First-principles data

| Compound | System | Method | Remark | Result |
|---|---|---|---|---|
| Cl at the coincidence interface of Rh(111) with Ti-terminated TiN(111) | substituting for Rh 1.0 Å from the interface plane, one solute atom per 1.00 nm², matched at 16:13 surface cells, rotated by 13.9°, TiN strained by -0.4% and -0.4% | r2SCAN | not checked against measurements; an idealized interface, with no sites tried inside the TiN | segregation energy ΔE_seg from a bulk Rh substitutional site (negative if bound) -0.61 eV |
| S segregated to the coincidence interface between Rh(111) and Ti(0001) | area per solute 1.00 nm², surface cell ratio 16:13, relative rotation 13.9°, residual Ti strain 1.6% / 1.6% | r2SCAN | not checked against measurements; an idealized interface, with no sites tried inside the Ti; a lower, rearranged form isn't counted | segregation energy at the most stable site, relative to a substitutional site in bulk Rh (negative = favorable segregation) -1.20 eV |
| Si segregated at the Σ9 (114)[1-10] symmetric tilt grain boundary in fcc Rh | replacing rhodium 0.7 Å from the grain-boundary plane, one solute atom for every 1.23 nm² | r2SCAN | this method missed its lab check | segregation energy ΔE_seg from a bulk Rh substitutional site (negative if bound) -0.41 eV |
| S at the coincidence interface of Rh(111) with Al-terminated α-Al2O3(0001) | substituting on the most open Rh site, one solute atom per 0.75 nm², matched at 3:1 surface cells, rotated by 30°, Al2O3 strained by -2.2% and -2.2% | r2SCAN | not checked against measurements; an idealized interface, with no sites tried inside the Al2O3; the cell's two interfaces act on each other across the thin layer; the host has moments that may be an artifact | segregation energy ΔE_seg from a bulk Rh substitutional site (negative if bound) -0.12 eV |
| W at the Rh(111)/β-Si3N4(0001) coincidence interface | most compressed Rh site, solute density 1/1.56 nm⁻², coincidence cell 25:3, twist 30°, ε(Si3N4) = 2%, 2% | r2SCAN | not checked against measurements; an idealized interface, with no sites tried inside the Si3N4 | segregation energy ΔE_seg from a bulk Rh substitutional site (negative if bound) -0.07 eV |
| interfacial P at coincident Rh(111)/w-AlN(000-1) (N-terminated) | 1 solute per 0.75 nm², 4:3 surface unit cell match, twist angle 30°, AlN strain -0.1% and -0.1% | r2SCAN | not checked against measurements; an idealized interface, with no sites tried inside the AlN | segregation energy at the most stable site, relative to a substitutional site in bulk Rh (negative = favorable segregation) -1.67 eV |
| Si at the CSL interface of Rh(111) with two graphene layers | one solute atom per 0.81 nm², matched at 13:16 surface cells, rotated by 13.9°, graphene strained by -1.6% and -1.6% | r2SCAN+rVV10 | not checked against measurements; an idealized interface, with no sites tried inside the graphene | segregation energy at the most stable site, relative to a substitutional site in bulk Rh (negative = favorable segregation) -0.54 eV |
| Sn segregant at the O-terminated Rh(111)/SiO2(0001) coincidence interface (SiO2 as α-quartz) | 1 solute per 0.81 nm², 13:4 surface unit cell match, twist angle 13.9°, SiO2 strain -1.5% and -1.5% | RPBE | not checked against measurements; an idealized interface, with no sites tried inside the SiO2 | segregation energy at the most stable site, relative to a substitutional site in bulk Rh (negative = favorable segregation) -0.89 eV |
| Co at the coincidence interface of Rh(111) with cubic (3C) SiC(111) terminated by Si | 1 solute per 0.75 nm², 4:3 surface unit cell match, twist angle 30°, SiC strain 0.7% and 0.7% | PBEsol | not checked against measurements; an idealized interface, with no sites tried inside the SiC | segregation energy at the most stable site, relative to a substitutional site in bulk Rh (negative = favorable segregation) 0.02 eV |
| Mn at the Rh(111)/TaN(0001) coincidence interface with Ta-terminated WC-type TaN | 1 solute per 1.00 nm², 16:13 surface unit cell match, twist angle 13.9°, TaN strain 1.5% and 1.5% | r2SCAN | not checked against measurements; an idealized interface, with no sites tried inside the TaN | segregation energy at the most stable site, relative to a substitutional site in bulk Rh (negative = favorable segregation) -0.03 eV |